{"compound": "Zn5Ir4", "space_group": "I4/mmm, No. 139", "method": "PET-OMat-S (machine-learned potential)", "cell volume per atom [Å3/atom]": 14}
{"compound": "orthorhombic ZnSiN2", "system": "Mo-on-Si substitution, 1 out of 8", "method": "DFT-r2SCAN", "total spin magnetic moment of the cell [Bohr magnetons]": 2, "maximum site-projected spin moment [Bohr magnetons]": 1.115}
{"compound": "ordered Hf0.5Ti3.5AlN3", "space_group": "P3m1, No. 156", "method": "DFT-r2SCAN", "heat of formation [eV per atom]": -1.6}
{"compound": "Y6IrO12", "space_group": "R-3", "system": "neutral O vacancy (next to 4 Y), 38-atom cell", "method": "DFT-PBEsol", "remark": "doubtful", "computed largest energy gap near the Fermi level [eV]": 1.760}
{"compound": "Bi4Sb2Se4Te5", "space_group": "Cm, No. 8", "method": "HSEsol", "computed min. direct gap [eV]": 0.662}
{"compound": "Al3IrMg2", "space_group": "R-3m, No. 166", "system": "Mn-on-Ir substitution, 1 out of 8", "method": "MS-B86bl", "remark": "doubtful: it includes the strain energy of another functional's geometry", "substitutional energy [eV]": 1.4}
{"compound": "ZnBeS2", "space_group": "Pmn21, No. 31", "system": "(100) surface plane, 10.8 Å thick film", "method": "rev-vdW-DF2+U", "remark": "doubtful: it includes the strain energy of another functional's geometry", "specific surface energy [J/m2]": 0.7}
{"compound": "C40 WSi2", "system": "Gd-on-W substitution, 1 out of 9", "method": "DFT-HSE06", "substitutional energy [eV]": 2.0}
{"compound": "cubic BAs", "space_group": "F-43m, No. 216", "system": "Cl-on-As substitution, 1 out of 27", "method": "DFT-PBEsol", "substitutional energy [eV]": 3.9}
{"compound": "Ti4MnSe8", "space_group": "F-43m", "system": "(001) surface, 15.5 Å film", "method": "DFT-HSE06", "net magnetization [μB per atom]": 0.5}
{"compound": "AlW", "space_group": "P4/nmm, No. 129", "system": "(110) surface plane, 11.5 Å thick film", "method": "DFT-HSE06", "vacuum work function [eV]": 4.8}
{"compound": "Ni2Mo2NbTi7", "space_group": "I4mm, No. 107", "method": "HSEsol", "density of states within about 0.4 eV of the Fermi energy [states/eV per atom]": 0.914, "mixing energy relative to Ti4MoNi and Nb4MoNi in the P4/mmm structure [meV atom⁻¹]": 7.383}
{"compound": "ScMg7", "space_group": "Fm-3m, No. 225", "system": "neutral Sc vacancy, 64-atom simulation cell", "method": "DFT-PBEsol", "density of states within about 0.4 eV of the Fermi energy [states/eV per atom]": 0.700}
{"compound": "HgCd3Zn2S4Se2", "space_group": "P1, No. 1", "method": "DFT-r2SCAN", "heat of formation [eV per atom]": -0.7}
{"compound": "Mg2Pt4Pd2B", "system": "(101) film, about 9 Å thick ({111} on the underlying cubic axes), with Ag for the outermost Mg", "method": "DFT-HSE06", "vacuum work function [eV]": 5.1}
{"compound": "CdCsAs", "system": "(100) thin film, slab thickness of about 9 Å, indexed in the ordered cell, As atoms nearest the surface replaced with Sb", "method": "DFT-PBEsol", "VBM depth below vacuum [eV]": 2.9}